compound; space group; system; theory; remark; result; experiment
V3Mo3RhGa; R-3; 2 + 2 superlattice; DFT-PBEsol; -; electronic density of states near the Fermi level (within about 0.4 eV) 1.075 states/eV per atom; -
Bi₂Au₂CaSr; P3m1, #156; 1 + 1 superlattice; DFT-HSE06; -; electronic density of states near the Fermi level (within about 0.4 eV) 0.050 states/eV per atom; -
Au₃Pd₃Mg₂; P2₁/m, #11; 2 + 2 superlattice; DFT-PBEsol; -; calculated VBM–CBM gap 0.00 eV; -
InZrHfN; P2/c, #13; 2 + 2 superlattice; DFT-r2SCAN; -; "mean Hf–neighbor distance (3 nearest neighbors) 2.228 angstrom; mean Zr–neighbor distance (3 nearest neighbors) 2.288 angstrom"; -
PdCoLa₂Ge₄Si₂; P4mm, #99; 1 + 1 superlattice; SCAN; doubtful: it includes the strain energy of another functional's geometry; ΔHf -0.69 eV atom⁻¹; -
indium monosulfide; Pnnm, #58; -; vdW-DF3-opt1; doubtful: it relaxed to a cell whose proportions differ from the given one's by over 8%; ΔHf -0.63 eV atom⁻¹; formation enthalpy = -133.9 kJ/mol, or -0.6939 eV/atom (298 K)
WMo; P4/nmm, #129; 2 + 2 superlattice; PET-OMAD-S (machine-learned potential); -; "G_VRH 107.1 GPa; Young's modulus (Voigt–Reuss–Hill average) 284.8 GPa; polycrystalline Poisson's ratio ν (Hill average) 0.329; polycrystalline P-wave velocity 5.304 km/s; shear sound speed (polycrystalline) 2.675 km/s; Debye temperature from elastic constants 358.0 K"; -
Ti₂CaSrO₆; P4/mmm, #123; 2 + 2 superlattice; SOGGA; -; "onset of the high-absorption region (α ≥ 10/μm) 2.668 eV; power reflection coefficient at 589 nm 23.34 %; index of refraction n for 589 nm light 2.869; k at 589 nm 0.004; index of refraction n for 193 nm light 2.071; k at 193 nm 1.046"; -